First-principles data

glassy SiO$_2$, one NO molecule, at the bottleneck of one simulation cell, in a ring of 9 Si and 9 O, centered 2.25 Å from the nearest atom of the unperturbed glass, shortest O–O contact 2.51 Å
functional: r2SCAN on r2SCAN+rVV10 geometries
remark: not checked against measurements; a learned potential made the glass; the search can miss sites where the gas takes an electron or reacts
activation energy of permeability (peak of the lowest-barrier path across the glass, gas-phase reference): 0.90 eV
migration barrier from the lowest-energy site to the highest saddle point on the most favorable path through the glass: 1.03 eV